First-principles data

r2SCAN with HSE06 band edges run on ferroelectric SrBi2Ta2O9, Ru on the Bi site (Ru(Bi)) (remark: a further charge may be stable) finished: lowest stable charge state = -1 e